Calculated properties

Calculations on Cl-capped Ge(111) (Cl:Ge = 1:1 in the top layer) carrying 7.2 adsorbed O per nm² (1.25 nm² surface cell) with r2SCAN+rVV10 (remark: a rebuilt layer, which a real surface needn't reach) yield a n_bb,broken per simulation cell of 9.

Calculations on bare 2×2-reconstructed Si(111) containing adatoms and rest atoms, following chlorine adsorption to 3.9 × 10¹⁴ cm⁻² (1.53 nm² surface cell) with r2SCAN+rVV10 yield a n_bb,broken per simulation cell of 0.

With r2SCAN+rVV10, we obtain for I/TiN(100) with 8.4 I atoms nm⁻² adsorbed on the originally clean surface (0.71 nm² surface cell) a n_bb,broken per simulation cell of 0.

With r2SCAN+rVV10, we obtain for initially clean Au(111) after adsorption of 20.6 F atoms per nm² (0.87 nm² surface cell) (remark: a rebuilt layer, which a real surface needn't reach) a n_bb,broken per simulation cell of 32.

Calculations on initially clean amorphous Al2O3 after adsorption of 9.9 HBr/nm² (1.11 nm² surface cell) with r2SCAN+rVV10 (remark: a rebuilt layer, which a real surface needn't reach; one patch of a glass that a learned potential made) yield a n_bb,broken per simulation cell of 14.

Calculations on initially clean Mo(100) after adsorption of 7.6 Br atoms per nm² (0.79 nm² surface cell) with r2SCAN+rVV10 (remark: r2SCAN+rVV10's magnetism here may be an artefact) yield a n_bb,broken per simulation cell of 0.

With r2SCAN+rVV10, we obtain for a rearranged form of bare β-Si3N4(0001), after adsorbing 9.3 H per nm² (1.50 nm² cell) (remark: a rebuilt layer, which a real surface needn't reach) a n_bb,broken per simulation cell of 9.

Calculations on GaN(0001), with OH on three in four of the top Ga atoms and H2O on the rest, after replacing 5.7 OH per nm² by Cl (1.05 nm² cell) with r2SCAN+rVV10 (remark: a rebuilt layer, which a real surface needn't reach; the polar slab has an unscreened field; the starting surface has a lower form) yield a n_bb,broken per simulation cell of 6.

With r2SCAN+rVV10, we obtain for initially clean Ir(100) after adsorption of 6.8 Cl atoms per nm² (1.18 nm² surface cell) a n_bb,broken per simulation cell of 0.

Calculations on HCl-adsorbed β-Ga2O3(010) (rearranged, initially clean, 10.2 molecules/nm²) (1.37 nm² surface cell) with r2SCAN+rVV10 (remark: a rebuilt layer, which a real surface needn't reach) yield a n_bb,broken per simulation cell of 14.